ordered W0.5Mo0.5S1.5Se0.5, sheet by r2SCAN (remark: doubtful) => EA 4.38 eV